Computed values

With r2SCAN+rVV10, we obtain for Pd2CoNiGe2 (palladium cobalt nickel germanide) (space group P-4m2, No. 115) (remark: doubtful: it includes the strain energy of another functional's geometry) a mixing energy relative to PdNiGe and PdCoGe in the P4/nmm structure of -3.951 meV/atom.